Calculated properties

neutral H atom interacting with a neutral Sr atom in vacuum, lowest electronic state found, relative to the separate atoms by scalar-relativistic MP2 (remark: not checked against measurements) → interatomic potential energy U(r) at r = 1.3 Å 3.386 eV, interatomic potential energy U(r) at r = 1.4 Å 1.857 eV, interatomic potential energy U(r) at r = 1.5 Å 0.729 eV, interatomic potential energy U(r) at r = 1.6 Å -0.091 eV
neutral Cu atom interacting with a neutral Rb atom in vacuum, lowest electronic state found, relative to the separate atoms by scalar-relativistic r²SCAN (remark: not checked against measurements) → interatomic potential energy U(r) at r = 0.25 Å 10884.3 eV, interatomic potential energy U(r) at r = 0.3 Å 7110.1 eV, interatomic potential energy U(r) at r = 0.35 Å 4715.1 eV, interatomic potential energy U(r) at r = 0.4 Å 3278.0 eV, interatomic potential energy U(r) at r = 0.45 Å 2354.5 eV, interatomic potential energy U(r) at r = 0.5 Å 1715.0 eV
neutral H atom interacting with a neutral Rh atom in vacuum, lowest electronic state found, relative to the separate atoms by scalar-relativistic r²SCAN (remark: not checked against measurements) → interatomic potential energy U(r) at r = 0.6 Å 56.76 eV, interatomic potential energy U(r) at r = 0.7 Å 30.81 eV, interatomic potential energy U(r) at r = 0.8 Å 16.51 eV, interatomic potential energy U(r) at r = 0.9 Å 8.257 eV, interatomic potential energy U(r) at r = 1 Å 3.340 eV, interatomic potential energy U(r) at r = 1.1 Å 0.387 eV
neutral Li atom interacting with a neutral Be atom in vacuum, lowest electronic state found, relative to the separate atoms by scalar-relativistic MP2 (remark: not checked against measurements) → interatomic potential energy U(r) at r = 0.6 Å 33.78 eV, interatomic potential energy U(r) at r = 0.7 Å 21.90 eV, interatomic potential energy U(r) at r = 0.8 Å 15.28 eV, interatomic potential energy U(r) at r = 0.9 Å 11.36 eV, interatomic potential energy U(r) at r = 1 Å 8.859 eV, interatomic potential energy U(r) at r = 1.1 Å 7.120 eV